Calculated properties

Al[N(CH3)2]2Cl adsorbate on the Al-terminated Al3Ti(110) slab by optB88-vdW//rev-vdW-DF2 (remark: the same calculation in rev-vdW-DF2 missed its lab check) → ΔE_ads (negative for stable adsorption) -2.85 eV, E_f [Al(s)/CH4(g)/NH3(g)/HCl(g)/H2(g) references] -0.98 eV
bare monoclinic HfO2(-111), surface Hf atom (bonded to 6 O, and to N of the adsorbate; 0.8 Å below the adsorbate-free surface's top heavy atom; one of 2 alike) beside intact adsorbed HfCp(NMe2)3, coverage 0.76 per nm² by r²SCAN on r²SCAN+rVV10 geometries → initial-state Bader charge of Hf (no core hole) 2.63 e, q_Bader(Hf) with the core hole (hole charge included) 2.75 e, range of initial-state Hf 4f7/2 core-level shifts among like atoms (max − min) 0.23 eV
reaction of HF with Ge(GeH3)3(SiH2OH) in water to give SiH2F(OH) and GeH(GeH3)3, undissociated molecules at 1 mol/L in pure water, no explicit solvent by ωB97M-V/C-PCM//B3LYP-D4 (remark: checked against only a few measurements) → free energy of reaction ΔG_r (T = 25 °C) -125.3 kJ/mol
α-cristobalite SiO2(101) with 4.9 Si-H per nm², etch step (*O)3SiH + H2O(g) → (*O)3Si(OH) + H2(g) (H2O replacing H), 1.63 nm² cell by RPBE//r²SCAN+rVV10 (remark: not checked against measurements) → pre-reaction adsorption energy (negative = favorable) 0.07 eV, E(separated products) − E(separated reactants) -0.78 eV, reaction energy from separated reactants to adsorbed products -0.74 eV, desorption energy of the gas-phase product -0.04 eV
polar orthorhombic (Pca21) ZrO2 with Ce on 6.25% of the cation sites, (001) film at -2% biaxial strain, one quasi-random Zr30Ce2O64 cell, uniform polarization reversal with the polar and spacer layers swapping roles by HSE06 on r²SCAN+rVV10 geometries (remark: not checked against measurements) → ferroelectric switching energy barrier 30.8 meV per formula unit
H-covered GaN(0001), with one Mg atom in the nearest like top site that isn't bonded to the site, reaction H* + H* → H2(g) (recombinative desorption) at two neighbouring top atoms (Ga-H and Ga-H), H on three top atoms in four, 1.05 nm² cell by r²SCAN+rVV10 (remark: other bonds change too; the saddle covers only a later part of the step; the surface rearranged as it relaxed) → d(H–H) at the TS (bond formed) 1.89 Å, R(Ga-H) in the transition-state geometry, shorter of the two bonds broken 1.60 Å, TS bond length of the longer of the two Ga–H bonds that are cleaved 3.07 Å, lower bound on the magnitude of the imaginary frequency at the transition state 480 cm⁻¹
chlorine interstitial in a-InGaZnO4, at a site where it rests at charge -1 as a chloride ion, with Cl bonded to Zn at 2.48 Å, Zn at 2.55 Å, Zn at 2.57 Å, Fermi level at the conduction band minimum, against ½Cl2 by r²SCAN (remark: a learned potential made the glass; not checked against measurements; one site in one model) → defect formation energy E^f[X^q] for q = -1 -0.49 eV
the aqueous cleavage of the Si-Si bond of Si(SiH3)(NH2)(OH)-SiH3 (a cluster model of silicon with nitrogen) by water, 3 further explicit waters, in pure water, associative path by ωB97M-V/C-PCM//B3LYP-D4 (remark: this method missed its lab check) → free energy of the pre-reaction complex with respect to the isolated reactants at 25 °C 17.0 kJ/mol, free energy of TS1 with respect to the isolated reactants at 25 °C (Si–O formation with 2 H transfers) 77.3 kJ/mol, Gibbs free energy change for forming the intermediate adduct from the separated reactants at 25 °C 7.0 kJ/mol, Gibbs free energy of TS2 (Si–Si cleavage and H transfer) relative to the separated reactants at 25 °C 49.7 kJ/mol, Gibbs free energy change from the separated reactants to the product complex at 25 °C -106.0 kJ/mol
V_O in amorphous In-Ga-O (In:Ga = 1:5 at. ratio), 180-atom sample no. 3, Fermi level at the conduction band minimum, against ½O2 by HSE06 (relaxed in HSE06) (remark: a learned potential made the glass; not checked against measurements) → min. E_f over sites (charge state +2) 2.64 eV, min. E_f over sites (charge state 0) 2.76 eV
gaseous GeH2(OH2)⁺, doublet, cation of: aquadihydridogermanium by ωB97X-D3(BJ) → germanium–hydrogen distance (centre to ligand) 1.534 Å, r(Ge-O) 2.000 Å, H–Ge–H angle 119 deg, θ(H–Ge–O) 96 deg
a free-standing (-101) film of 8 cation layers cut from monoclinic (P21/c) ZrO2, at +3% biaxial strain, bare by r²SCAN+rVV10 (remark: not checked against measurements) → in-plane cation–anion polar displacement magnitude δ_∥ at the film center 0.040 Å, magnitude of the out-of-plane cation–anion polar displacement at the film center 0.000 Å
NiSi2 [Fm-3m], randomly placed Si vacancies, 12.1 per 100 lattice sites, or 18% of the Si sites by GGA-PBEsol (remark: not fully relaxed) → electronic density of states at the Fermi energy, N(E_F) 0.31 states/(eV atom)